{"compound": "surface reaction SiBrI3(a) → SiBrI2(a) + I(a) on the Si termination of HfSi(210) (unit cell axes b < c < a)", "method": "harmonic transition-state theory on optB88-vdW//rev-vdW-DF2", "remark": "the same calculation in rev-vdW-DF2 missed its lab check on barriers; it probably has a faster way to split; a reactant or product has no intact minimum", "log10(k_rev/s⁻¹) at 300 °C, per site at unit coverages": 10.5}
{"compound": "surface step SiH3CH3(ads) → CH3(ads) + SiH3(ads) on Ni/Si-terminated NiSi(111) with a preadsorbed Cp coverage of 1.9 nm⁻²", "system": "1.54 nm² cell", "method": "harmonic transition-state theory on optB88-vdW//rev-vdW-DF2", "remark": "the same calculation in rev-vdW-DF2 missed its lab check on clean surfaces' barriers; only an estimate, as no saddle converged", "log10(k_rev/s⁻¹) at 300 °C, per site at unit coverages": -8.9, "log₁₀ of the reaction probability per gas-surface collision at 300 °C, without blocking by the layer": -9.5}
{"compound": "elementary step SiH2I2* → SiHI2* + H* on the Si termination of CoSi2(111) at 6.3 nm⁻² I precoverage", "system": "1.12 nm² cell", "method": "harmonic transition-state theory on optB88-vdW//rev-vdW-DF2", "remark": "the same calculation in rev-vdW-DF2 missed its lab check on clean surfaces' barriers; the layer rearranges into a lower form than its reference; the layer has a lower arrangement that the search missed", "log10(k_rev/s⁻¹) at 300 °C, per site at unit coverages": 6.0}
{"compound": "CpRh(COD)* + O* -> CpRh(cyclo[CH2CH2CHCHCH2CHCHCH])* + OH* on rhodium(100)", "system": "cod: 1,5-cyclooctadiene", "method": "harmonic transition-state theory on rev-vdW-DF2", "remark": "this method missed its lab check on barriers; an adsorbate's ring lies on the surface, and has nearly left its metal; a lower path, on which other bonds change too, may exist", "log10(k_rev/s⁻¹) at 300 °C, per site at unit coverages": -15.0}
{"compound": "reaction C2* → 2 C* on Ru/Si-terminated CsCl-type RuSi(110) precovered with 12.3 Si per nm²", "system": "0.97 nm² cell", "method": "harmonic transition-state theory on r2SCAN+rVV10//rev-vdW-DF2", "remark": "the same calculation in rev-vdW-DF2 missed its lab check on clean surfaces' barriers; the saddle has no imaginary mode on a rigid slab", "log10(k_rev/s⁻¹) at 300 °C, per site at unit coverages": -1.0}
{"compound": "the reaction HCOOH* → HCO* + OH* on Ir(211) precovered with 12.8 F per nm²", "system": "1.09 nm² cell", "method": "harmonic transition-state theory on rev-vdW-DF2", "remark": "this method missed its lab check on clean surfaces' barriers; the layer rearranges into a higher form than its reference, and a lower one may exist; the barrier may be too high, as the path starts above the reactants' lowest state", "log10(k_rev/s⁻¹) at 300 °C, per site at unit coverages": 5.5}
{"compound": "reaction Si3H8* → SiH3SiH2* + SiH3* on Co/Si-terminated CoSi(100) precovered with 1.3 iPr-amd per nm²", "system": "1.56 nm² cell, iPr-amd: N,N'-diisopropylacetamidinate", "method": "harmonic transition-state theory on optB88-vdW//rev-vdW-DF2", "remark": "the same calculation in rev-vdW-DF2 missed its lab check on clean surfaces' barriers", "log10(k_rev/s⁻¹) at 300 °C, per site at unit coverages": 3.6, "log₁₀ of the reaction probability per gas-surface collision at 300 °C, without blocking by the layer": 0.0}
{"compound": "elementary step HCOOH* → CHOH* + O* over Ru(10-15) in the presence of 1.8 adsorbed PhEt molecules per nm²", "system": "1.69 nm² cell, PhEt: ethylbenzene", "method": "harmonic transition-state theory on r2SCAN+rVV10//rev-vdW-DF2", "remark": "the same calculation in rev-vdW-DF2 missed its lab check on clean surfaces' barriers", "log10(k_rev/s⁻¹) at 300 °C, per site at unit coverages": -1.1}
{"compound": "the reaction SiCl4* → SiCl3* + Cl* on Ni-terminated δ-Ni2Si(100) (axes b < a < c) precovered with 13.4 Si per nm²", "system": "1.05 nm² cell", "method": "harmonic transition-state theory on RPBE//rev-vdW-DF2", "remark": "the surface itself rearranges; the saddle is mainly another motion than the bond's breaking", "log10(k_rev/s⁻¹) at 300 °C, per site at unit coverages": -6.3}
{"compound": "reaction Mo(C6H6)(CO)3* → Mo(cyclo[CCHCHCHCHCH])(CO)3* + H* on Mo(110)", "method": "harmonic transition-state theory on rev-vdW-DF2", "remark": "this method missed its lab check on barriers; an adsorbate's ring lies on the surface, and has nearly left its metal; it probably has a faster way to split", "log10(k_rev/s⁻¹) at 300 °C, per site at unit coverages": 1.7}
{"compound": "reaction Ti(CH3)Cp2* → TiCp2* + CH3* on Si/Ti-terminated Ti5Si3(0001)", "method": "harmonic transition-state theory on r2SCAN+rVV10//rev-vdW-DF2", "remark": "the same calculation in rev-vdW-DF2 missed its lab check on barriers; run without spin, with rev-vdW-DF2's change with spin added; the program warned about an electronic state", "log10(k_rev/s⁻¹) at 300 °C, per site at unit coverages": -0.8}
{"compound": "SiF4(ads) → SiF3(ads) + F(ads) on tetragonal WSi2(112) (Si termination, F precoverage 9.6 nm⁻²)", "system": "1.24 nm² cell", "method": "harmonic transition-state theory on rev-vdW-DF2", "remark": "this method missed its lab check on clean surfaces' barriers; the surface itself rearranges; the layer rearranges into a higher form than its reference, and a lower one may exist; an adsorbed state may be short-lived; may include a further rebuilding of the surface", "log10(k_rev/s⁻¹) at 300 °C, per site at unit coverages": 0.7}
{"compound": "AlH2 + NiCl2 → AlH2Cl + NiCl reaction with all species adsorbed on Al-terminated NiAl(100)", "method": "harmonic transition-state theory on RPBE//rev-vdW-DF2", "remark": "a lower minimum than the products' lies just after the saddle", "log10(k_rev/s⁻¹) at 300 °C, per site at unit coverages": 6.4}
{"compound": "reaction SiHCl3* → SiHCl2* + Cl* on Si-terminated PtSi(011) (axes b < a < c) precovered with 3.8 CH3 per nm²", "system": "1.58 nm² cell", "method": "harmonic transition-state theory on RPBE//rev-vdW-DF2", "remark": "the saddle is mainly another motion than the bond's breaking", "log10(k_rev/s⁻¹) at 300 °C, per site at unit coverages": -5.0, "log₁₀ of the reaction probability per gas-surface collision at 300 °C, without blocking by the layer": -13.2}
{"compound": "adsorbed SiH4 reacting with adsorbed I to give adsorbed SiH3 plus adsorbed HI on the Si-terminated (10-12) surface of NbSi2 precovered with 5.2 I per nm²", "system": "1.53 nm² cell", "method": "harmonic transition-state theory on rev-vdW-DF2", "remark": "this method missed its lab check on clean surfaces' barriers; the layer rearranges into a higher form than its reference, and a lower one may exist; an adsorbed state may be short-lived; the barrier may be too high, as the path starts above the reactants' lowest state", "log10(k_rev/s⁻¹) at 300 °C, per site at unit coverages": -2.2}